| Compound | Space group | Case | experimental value | Theory | Result |
|---|---|---|---|---|---|
| orthorhombic Ga2Te5 | Cmc2_1 | uniaxial strain ε = +0.8% along [100] | - | r²SCAN+D3(BJ) | mean atomic volume 32.4 Å3/atom |
| 15R-SiC | R3m | uniaxial strain ε = +1.6% along [1-100] | unstrained SiC (15R, R3m): electron mass 1 m_e | OFR2 | CBM effective mass 0.35 mₑ |
| tetragonal SnCu2Hf2SiAs2 | P-4m2 | - | - | PET-OMat-S (machine-learned potential) | formation energy -0.40 eV atom⁻¹ |
| MgCd3Te4 | P21/m | - | - | r2SCAN | formation energy -0.53 eV atom⁻¹ |